Simulation summary

V4SiAs4 (P4/mcc) by r²SCAN+rVV10 => cell volume per atom 16 A^3/atom
TiIn2Sn (I4/mmm) by r2SCAN meta-GGA => cell volume per atom 21 A^3/atom
Be2N (P-3m1) by DFT (PBEsol) => cell volume per atom 8 A^3/atom
Ba4Sm4Zn2Ni2Mn2Fe2O21 (P-4m2) by r2SCAN meta-GGA => cell volume per atom 13 A^3/atom